DFT results

Crystal & System & Method & Remark & Result \\
\hline
amorphous phase of InGaZnO4 (270 K/ps quench) & O atom (bonded to 1 In, 1 Ga and 1 Zn; 2.72 Å from the defect) at an O vacancy (charge +2; the missing O was bonded to 2 In and 2 Zn; nearest metals In at 2.4 Å, Zn at 2.4 Å, In at 2.4 Å, Zn at 2.5 Å and Zn at 3.2 Å) & LAK on r²SCAN geometries & such values missed their lab check; a learned potential made the glass & ¹⁷O QCC (C_Q) 4.31 MHz \\
amorphous gallium zinc oxide with an atomic Ga:Zn ratio of 5:1 & O atom (bonded to 3 Ga; 3.23 Å from the defect) at interstitial H (charge +1; as a hydroxyl; nearest metals Ga at 2.5 Å, Ga at 2.5 Å, Zn at 2.6 Å, Zn at 2.9 Å and Ga at 3.1 Å) & HSE06 on r²SCAN geometries & such values missed their lab check; a learned potential made the glass & ¹⁷O QCC (C_Q) 4.95 MHz \\
amorphous Ga-Zn oxide (Ga:Zn = 2:1) & O atom (bonded to 2 Ga and 1 Zn at 1.86 to 2.04 Å), defect-free, quenched sample 1 & HSE06 on r²SCAN geometries & such values missed their lab check; a learned potential made the glass & ¹⁷O QCC (C_Q) 4.22 MHz \\
amorphous phase of In-Ga-Zn-O with 2:1:1 cation stoichiometry & O atom (bonded to 2 In, 1 Ga and 1 Zn; 2.93 Å from the defect) at an O vacancy holding two H (charge +2; as one H on metal and a hydroxyl; the missing O was bonded to 4 In; nearest metals In at 2.0 Å, In at 2.3 Å, In at 2.4 Å, In at 2.7 Å and In at 3.6 Å) & HSE06 on r²SCAN geometries & such values missed their lab check; a learned potential made the glass & ¹⁷O QCC (C_Q) -2.58 MHz \\
amorphous phase of In-Ga-Zn-O with 3:1:2 cation stoichiometry & O atom (neighbours Zn at 1.93 Å (which has 4 O), Zn at 2.11 Å (4 O), In at 2.18 Å (5 O), In at 2.33 Å (5 O); 2.49 Å from the defect) at an O vacancy (charge +2; the missing O was bonded to 1 In and 3 Zn; nearest metals Zn at 2.2 Å, In at 2.3 Å, Zn at 2.5 Å, Zn at 2.5 Å and Zn at 3.4 Å) & r²SCAN & such values missed their lab check; a learned potential made the glass & ¹⁷O QCC (C_Q) 2.43 MHz; asymmetry parameter of the nuclear quadrupole interaction 0.71 \\
amorphous In-Ga-Zn oxide (In:Ga:Zn = 2:1:2) & O atom (neighbours Ga at 1.85 Å (which has 4 O), Zn at 1.92 Å (4 O), Zn at 2.15 Å (4 O), Zn at 2.19 Å (4 O); 3.6 Å from the defect) at an O vacancy holding one H (charge -1; as H on metal; the missing O was bonded to 1 In, 1 Ga and 1 Zn; nearest metals Ga at 1.8 Å, Zn at 2.0 Å, In at 2.5 Å, Zn at 3.0 Å and Zn at 3.3 Å) & HSE06 on r²SCAN geometries & such values missed their lab check; a learned potential made the glass; it may ionize in a larger cell; metals trap two of the electrons, and in HSE06 such forms are almost never as stable as charge +1; includes a lasting rearrangement of the glass & ¹⁷O QCC (C_Q) -3.43 MHz; asymmetry parameter of the nuclear quadrupole interaction 0.32 \\
Ga2O3 in the amorphous phase & O atom (bonded to 3 Ga at 1.89 to 1.92 Å), defect-free, quenched sample 1 & r²SCAN & such values missed their lab check; a learned potential made the glass & ¹⁷O QCC (C_Q) 7.26 MHz; asymmetry parameter of the nuclear quadrupole interaction 0.37 \\
amorphous phase of In-Ga-Zn-O with 1:3:2 cation stoichiometry & O atom (bonded to 2 Ga and 1 Zn; 3.73 Å from the defect) at an O vacancy holding one H (charge -1; as H on metal; the missing O was bonded to 1 Ga and 3 Zn; nearest metals Ga at 1.6 Å, Zn at 1.6 Å, Ga at 2.0 Å, Ga at 3.2 Å and Ga at 3.3 Å) & HSE06 on r²SCAN geometries & such values missed their lab check; a learned potential made the glass; it may ionize in a larger cell; metals trap two of the electrons, and in HSE06 such forms are almost never as stable as charge +1 & ¹⁷O QCC (C_Q) 5.29 MHz \\
amorphous phase of In-Ga-Zn-O with 2:2:1 cation stoichiometry & O atom (of a hydroxyl; neighbours In at 2.24 Å (which has 5 O), In at 2.25 Å (6 O), In at 2.37 Å (6 O); H at 0.993 Å; 0.99 Å from the defect) at interstitial H (charge -1; as a hydroxyl; nearest metals In at 2.6 Å, In at 2.8 Å, In at 2.9 Å, Ga at 3.0 Å and In at 3.1 Å) & HSE06 on r²SCAN geometries & such values missed their lab check; a learned potential made the glass; the structure isn't a minimum in HSE06; metals trap two of the electrons, and in HSE06 such forms are almost never as stable as charge +1; includes a lasting rearrangement of the glass; the sign means little, as η is near 1 & ¹⁷O QCC (C_Q) 5.39 MHz; asymmetry parameter of the nuclear quadrupole interaction 0.86 \\